DFT results

DFT (r2SCAN) gives cubic RuAl (ruthenium aluminide) (Pm-3m, cubic) (pure shear stress on the (112) plane in the [-1-11] direction) a lowest Christoffel eigenvalue ρv² over all propagation directions at 14% shear strain of 72.6 GPa and a lowest Christoffel eigenvalue ρv² over all propagation directions at 21% shear strain of 42.8 GPa.
DFT (r2SCAN) gives cubic Cu (copper) (Fm-3m, cubic) (under uniaxial tension along [111], all other stress components relaxed) (remark: past the first instability in r2SCAN) a ρv² of the slowest elastic wave at 12.5% elongation of -2.4 GPa, a ρv² of the slowest elastic wave at 15% elongation of -7.4 GPa and a ρv² of the slowest elastic wave at 17.5% elongation of -11.6 GPa.
DFT (r2SCAN) predicts that Ta (Im-3m) (in shear on (110) along [1-10], other stresses relaxed) has a lowest Christoffel eigenvalue ρv² over all propagation directions at 9.6% shear strain of 24.6 GPa.
DFT (r2SCAN) predicts that tetragonal WSi2 (tungsten disilicide) (I4/mmm, tetragonal) (C11b structure, (110)[1-11] shear at a constant hydrostatic pressure of 4 GPa, other stress components relaxed, stress and strain relative to the hydrostatic state) has a lowest Christoffel eigenvalue ρv² over all propagation directions at 21% shear strain of 39.6 GPa.
DFT (r2SCAN) predicts that trigonal SiO2 (silicon dioxide) (P3_121, trigonal) (α-quartz phase, (11-20) biaxial tension with equal in-plane strains, zero out-of-plane normal stress) (remark: past the first instability in r2SCAN) has a lowest Christoffel eigenvalue ρv² over all propagation directions (26% biaxial strain) of -149.3 GPa.